First-principles data

* A15 CoV3, relaxed using the r2SCAN functional: LAK ballistic conductance per unit area across the (001) plane 0.495 ×10¹⁵ S/m², ballistic conductance per unit area across the (110) plane 0.498 ×10¹⁵ S/m², ballistic conductance per unit area across the (111) plane 0.512 ×10¹⁵ S/m²
* t-Hf0.5Zr0.5O2:Ba (P42/nmc) with 9.38% Ba on the cation sublattice and 4.69% charge-compensating V_O on the O sublattice, zero pressure, one Zr15Hf14Ba3O61 SQS: r2SCAN+rVV10 (remark: not checked against measurements; the tetragonal cell is distorted, and is tetragonal only on average) min(apc, bpc, cpc) 5.160 Å, length of the middle pseudocubic axis 5.161 Å, longest edge of the pseudocubic cell 5.166 Å
* amorphous InGaZnO4 with a low mass density of 4.75 g cm⁻³, O atom (neighbours Ga at 1.91 Å (which has 3 O), Zn at 2.09 Å (3 O), In at 2.17 Å (5 O), In at 2.44 Å (6 O); 2.62 Å from the defect) at an O vacancy holding one H (charge 0; as H on metal; the missing O was bonded to 2 Ga and 1 Zn; nearest metals Zn at 1.7 Å, Ga at 1.7 Å, Ga at 2.7 Å, Ga at 3.6 Å and In at 3.8 Å): LAK on r2SCAN geometries (remark: a learned potential made the glass; it may ionize in a larger cell; this form is never the stable one in HSE06) s-orbital spin population in the atom's PAW sphere 0.009 electrons, p-orbital spin population in the atom's PAW sphere 0.060 electrons
* bare NiAl(110), N atom (bonded to H, and to 2 Al and Ni of the surface) of intact adsorbed NH, coverage 1.08 per nm²: r2SCAN ΔSCF on r2SCAN+rVV10 geometries (remark: not checked against measurements) EB(N 1s) + Φ(adsorbate-free surface) − EB(N 1s of N bonded to 3 H in gas-phase NH3) -3.92 eV, initial-state N 1s binding energy shift (vs. N bound to 3 H in gaseous NH3, work function of the adsorbate-free surface added) 1.03 eV, core-hole screening part of ΔEB(N 1s) relative to N coordinated by 3 H in NH3(g), with the adsorbate-free work function Φ added -4.95 eV
* the gas-phase ion-pair formation e⁻ + AgCl(NH3) → AgCl⁻ + NH3⁺ + e⁻: B2GP-PLYP-D3(BJ)//ωB97X-D3(BJ) (remark: not checked against measurements) Eth (thermochemical, 0 K) 9.83 eV
* GaAs (F-43m) with 6.25% of the As atoms replaced by S (1.4×10²¹ cm⁻³), without spin-orbit coupling, periodic arrangement of neutral dopant atoms, undoped bulk r2SCAN cell dimensions: LAK on r2SCAN geometries (remark: not checked against measurements) v_doped/v_undoped (band velocity at the Fermi surface, supercell folding corrected) 0.95, unfolded spectral weight at the Fermi level 82 %, S contribution to the band at the Fermi level 6.4 %, contribution of the replaced host atom to the band at the Fermi surface before doping 2.4 %
* SnO2 (P42/mnm) with a substitutional fluorine concentration of 1.1×10²¹ cm⁻³ (2.08% of the oxygen positions), without spin-orbit coupling, periodic arrangement of neutral dopant atoms, undoped bulk r2SCAN cell dimensions: HSE06 on r2SCAN geometries (remark: not checked against measurements) Fermi level relative to the conduction band minimum in the rigid-band model of the undoped host with the same number of electrons 1.317 eV, rigid-band density of states at the Fermi level of the undoped host at the same electron concentration 1.7e+21 per eV per cm³
* InP (indium(III) phosphide), cobalt substitutional on indium, within the relaxation time approximation at 300 K, 1 × 10^20 defects per cm^3, each with charge -1 and 3 unpaired electrons, no scattering by free carriers: PBEsol (partly with r2SCAN force constants) + T-matrix and Boltzmann transport (remark: the same calculation in r2SCAN missed its lab check on dopants that give free carriers; the defect's scattering is probably a little low; leaves out scattering by the defect's spin or reorientation) phonon frequency at 50% cumulative lattice thermal conductivity 1.2 THz, Λph at 50% cumulative κph 560 nm
* reaction Al(EtCp)(CH3)* → Al(EtCp)* + CH3* on Al-terminated RuAl(100): rev-vdW-DF2 (remark: this method puts whole depositions too far uphill) reaction energy relative to isolated adsorbed species, without coadsorbate interactions 0.50 eV
* (0001)-oriented α-Al2O3 with a hydroxylated surface (15.3 bridging OH sites/nm²), band of the bend of OH bonded to two Al (the highest in wavenumber of 3 such; one mode per cell) at the reacting site after the step O-H* + Hf(OMe)4 → O-Hf(OMe)3* + MeOH, supercell cross-section 1.4 nm²: DFT (PBEsol) (remark: such values missed their lab check in r2SCAN+rVV10; the product may have lower forms) wave number (harmonic) 1100 1/cm
* bare hexagonal La2O3(0001), reaction La(hfac)2* + Hhfac(g) → La(hfac)3* + H* (on O) at a top La atom (originally bonded to 6 O), 1.20 nm² cell: ωB97M-V//r2SCAN+rVV10 (remark: not checked against measurements; a state may be metastable; crowded by its periodic images) energy of reaction for ligand uptake -2.38 eV
* pristine W(110), reaction LaCp3 → C15H14La* + H* (by C-H scission; LaCp3 = tris(cyclopentadienyl)lanthanum), at a gas pressure of 10 Pa, in a 1.13 nm² simulation cell: transition-state theory on optB88-vdW//r2SCAN+rVV10 (remark: r2SCAN+rVV10 missed its lab check on sticking probabilities; crowded by its periodic images; the adsorbed molecule has a nearly broken bond) log10 of the site-normalised net rate (s⁻¹) at 150 °C, parallel reactions not considered 4.1, log10 of the site-normalised net rate (s⁻¹) at 250 °C, parallel reactions not considered 4.1, log10 of the site-normalised net rate (s⁻¹) at 350 °C, parallel reactions not considered 4.1, log10 of the site-normalised net rate (s⁻¹) at 450 °C, parallel reactions not considered 4.0